At the DFT (PBEsol) level, BaNiSn2 in R-3m shows a phonon-limited resistivity at 300 K of 20.4 μΩ cm.